a-Al₂O₃ with a surface OH coverage of 7.2 per nm², MoCl5 adsorbed on a full inhibitor layer of pyrrole (bound by pyrrole + OH* → C4H4N* + H2O; 2.7 per nm²), less one molecule per cell,, 10 Pa gas pressure, 1.11 nm² cell; transition-state theory on r²SCAN+rVV10 (remark: not checked against measurements; one patch of a glass that a learned potential made; the slab has a lower form; with estimated vibrations); lg θeq for molecular adsorption at 400 °C, with no reactions considered -0.5
a-SiO₂ with a surface OH coverage of 4.1 per nm², HfI4 adsorbed on a full inhibitor layer of acetic acid (bound by AcOH + OH* → C2H3O2* + H2O; 3.4 per nm²), 10 Pa gas pressure, 1.45 nm² cell; transition-state theory on r²SCAN+rVV10 (remark: not checked against measurements; one patch of a glass that a learned potential made; the slab has a lower form; with estimated vibrations); lg θeq for molecular adsorption at 250 °C, with no reactions considered -0.2
W(110) (clean surface), tetrakis(tert-butoxo)hafnium adsorbed on a full inhibitor layer of ethanol (bound by EtOH → C2H5O* + ½ H2; 6.7 per nm²), less one molecule per cell,, 10 Pa gas pressure, 1.48 nm² cell; transition-state theory on rev-vdW-DF2//r²SCAN+rVV10 (remark: not checked against measurements; the reference layer relaxed to a lower form; with estimated vibrations); lg θeq for molecular adsorption at 250 °C, with no reactions considered -10.3
NH₂/NH-terminated amorphous Si₃N₄ (4.3 NH₂/nm², 4.3 NH/nm²), Si2H6 adsorbed, 10 Pa gas pressure, 1.16 nm² cell; transition-state theory on ωB97M-V//r²SCAN+rVV10 (remark: not checked against measurements; one patch of a glass that a learned potential made; the slab has a lower form); lg θeq for molecular adsorption at 250 °C, with no reactions considered -6.9
Ru(0001) (clean surface), bis(ethylcyclopentadienyl)ruthenium adsorbed on a full inhibitor layer of acetic acid (bound by AcOH → C2H3O2* + ½ H2; 7.6 per nm²), less one molecule per cell,, 10 Pa gas pressure, 1.57 nm² cell; transition-state theory on r²SCAN+rVV10 (remark: not checked against measurements; with estimated vibrations); lg θeq for molecular adsorption at 250 °C, with no reactions considered -8.9